Computed values

Calculations on a substitutional Cr impurity at the Hf site (Cr_Hf) in ferroelectric orthorhombic hafnium oxide with DD-RSH-CAM (remark: this charge state isn't settled) yield a distance from the Cr atom to its nearest neighbour, O (charge -2) of 2.04 Å, a displacement of the Cr atom from the lattice site (charge -2) of 0.18 Å, a distance from the Cr atom to its nearest neighbour, O (charge -4) of 2.03 Å and a displacement of the Cr atom from the lattice site (charge -4) of 0.77 Å.
Calculations on a substitutional Cr impurity at the Zr site (Cr_Zr) in m-zirconia with HSE06 yield a distance from the Cr atom to its nearest neighbour, O (charge -1) of 1.92 Å, a displacement of the Cr atom from the lattice site (charge -1) of 0.27 Å, a distance from the Cr atom to its nearest neighbour, O (charge -2) of 1.98 Å and a displacement of the Cr atom from the lattice site (charge -2) of 0.50 Å.
Calculations on a substitutional Cr impurity at the Ga site (Cr_Ga) in corundum-type gallium oxide with HSE06 yield a distance from the Cr atom to its nearest neighbour, O (charge +3) of 1.65 Å, a displacement of the Cr atom from the lattice site (charge +3) of 0.01 Å, a distance from the Cr atom to its nearest neighbour, O (charge +2) of 1.64 Å, a displacement of the Cr atom from the lattice site (charge +2) of 0.06 Å, a distance from the Cr atom to its nearest neighbour, O (charge +1) of 1.85 Å and a displacement of the Cr atom from the lattice site (charge +1) of 0.06 Å.
Calculations on a substitutional Cr impurity at the Sr site (Cr_Sr) in cubic strontium titanate in Pm-3m with HSE06 yield a distance from the Cr atom to its nearest neighbour, O (charge +3) of 1.51 Å, a displacement of the Cr atom from the lattice site (charge +3) of 1.16 Å, a distance from the Cr atom to its nearest neighbour, O (charge +1) of 1.87 Å, a displacement of the Cr atom from the lattice site (charge +1) of 1.04 Å, a distance from the Cr atom to its nearest neighbour, O (charge 0) of 2.10 Å and a displacement of the Cr atom from the lattice site (charge 0) of 0.83 Å.
Calculations on Cr at an interstitial site (Cr_i) in rutile titanium dioxide with r²SCAN yield a distance from the Cr atom to its nearest neighbour, O (charge +6) of 1.65 Å, a distance from the Cr atom to its nearest neighbour, O (charge +4) of 1.79 Å, a distance from the Cr atom to its nearest neighbour, O (charge +3) of 1.88 Å and a distance from the Cr atom to its nearest neighbour, O (charge +2) of 1.89 Å.